Simulation summary

| formula | symmetry | system | method | remark | result |
|---|---|---|---|---|---|
| Hg2Zn3S5 | R3m | - | M08-SO | - | theoretical smallest direct gap 3.160 eV |
| Na2TiCrS4 | P2/m | - | PBEsol | doubtful | lowest optical phonon at the zone centre (negative if imaginary) 70.37 cm⁻¹ |
| TiW5Si4 | No. 123 | - | LDA | doubtful: it includes the strain energy of another functional's geometry | energy of formation 0.00 eV per atom |
| WCu6Sn | No. 123 | - | PBEsol | without LO-TO splitting | top optical phonon 242 cm⁻¹ |
| AgZnVO4 | I-4 | - | WC | - | theoretical band gap 2.24 eV |
| chalcopyrite Ga0.5Al0.5N | - | -2.25% (001) biaxial strain, out-of-plane dimension fixed | r2SCAN | without LO-TO splitting | top optical phonon 779 cm⁻¹ |
| LaCuGe2Si | No. 107 | - | MACE-MPA-0 (machine-learned potential) | - | energy of formation -0.45 eV per atom |
| BaSr3Hg4In4 | Pm | - | r2SCAN+SOC | - | volume 29.3 Å³ per atom |
| SnGe2Si3N8 | No. 166 | - | PET-OMat-S+D3(BJ) (machine-learned potential) | - | bulk modulus 236 GPa |
| Ca3Zn3S5Se | No. 156 | - | PBEsol | - | mean electron mass 0.21 electron masses |
| ScMnAsO | No. 129 | +1% (001) biaxial strain, out-of-plane dimension fixed | PBEsol | - | theoretical band gap 0.00 eV |
| PtCu3 | Pm-3m | +1.2% biaxial strain in the (001) plane | MS2 | - | density of states within about 0.2 eV of the Fermi level 0.502 states/eV per atom |
| D022 NbAl3 | No. 139 | - | LAK | doubtful: it includes the strain energy of another functional's geometry | energy of formation -0.50 eV per atom |
| Ni2CuAl | No. 139 | (001) plane strained biaxially by -1% | mBEEF | - | density of states within about 0.2 eV of the Fermi level 0.330 states/eV per atom; mean Fermi velocity 6.706 10⁵ m/s; energy relative to the unstrained cell 1.398 meV/atom; mean in-plane stress, positive in tension -1.746 GPa |
| KLaO2 | P63/mmc | - | optPBE-vdW | doubtful | hole mass (harmonic mean over directions) 1.905 m_e |
| BaZrAs2O8 | C2/m | on the lattice of BaTiAs2O8 | HSE06+BSE | - | binding energy of the lowest direct exciton 0.991 eV; energy of the lowest bright exciton 5.046 eV; refractive index at 589 nm with excitons 1.885 |
| Mg2NiCu | No. 123 | - | HSE06 | - | theoretical band gap 0.00 eV |
| Co4N | No. 221 | +2.4% (001) biaxial strain, out-of-plane dimension fixed | SevenNet-l3i5 (machine-learned potential) | - | lowest optical phonon at the zone centre (negative if imaginary) 83.45 cm⁻¹ |
| InGaGe2O7 | No. 74 | - | HSE06 | - | density 6.698 g/cm³; mean distance to the nearest neighbour 1.910 Å; lattice constant a 6.751 Å; lattice constant b 6.751 Å; lattice constant c 9.612 Å; mean distance from In to its 2 nearest neighbours 2.189 Å |
| Ba3MoO6 | No. 12 | (010) plane strained biaxially by -1% | r2SCAN+D3(BJ) | - | volume 16.5 Å³ per atom |
| AgAsO3 | No. 12 | - | HSE06 | - | mean electron mass 0.31 electron masses |
| LaYAgZn | F-43m | - | AM05 | without LO-TO splitting | top optical phonon 140 cm⁻¹ |
| Ca6Te2S3Se | No. 5 | - | MS0 | - | hole mass (harmonic mean over directions) 0.502 m_e |
| HfNb2Au | No. 123 | - | r2SCAN | doubtful | mean Fermi velocity 3.210 10⁵ m/s |
| Rb2Cu2HfS4 | No. 21 | +3% strain along [001], no Poisson relaxation | PET-MAD-S 1.6 (machine-learned potential) | - | energy relative to the unstrained cell 4.913 meV/atom; uniaxial stress, positive in tension 2.100 GPa |
| In2Ga2AlAs5 | R3m | - | PET-OMat-S (machine-learned potential) | without LO-TO splitting | top optical phonon 348 cm⁻¹ |
| VMnSi2 | F-43m | - | PBEsol | - | largest spin moment on one atom 0.870 μB |
| CaTiPt2Al | No. 119 | - | WC | - | density of states within about 0.2 eV of the Fermi level 0.896 states/eV per atom |
| RbLuRuH6 | No. 216 | - | r2SCAN | - | density 6.064 g/cm³; mean distance to the nearest neighbour 1.913 Å; lattice constant a 7.384 Å; mean distance from the Rb site to its 12 nearest neighbours 2.614 Å |
| LaAg4Zn | No. 65 | - | MACE-MPA-0 (machine-learned potential) | - | lowest optical phonon at the zone centre (negative if imaginary) 36.22 cm⁻¹ |
| InGaPAs | No. 25 | -3.6% strain along [001], no Poisson relaxation | HSE06 | - | theoretical band gap 1.39 eV |
| HfAs | No. 129 | - | PBEsol | - | lowest optical phonon at the zone centre (negative if imaginary) 57.89 cm⁻¹; resistivity from phonons at 300 K (in the basal plane) 18.70 μΩ cm; resistivity from phonons at 300 K (along c) 54.96 μΩ cm; electron-phonon coupling constant λ 0.541; electrons' mean free path at 300 K 5.346 nm |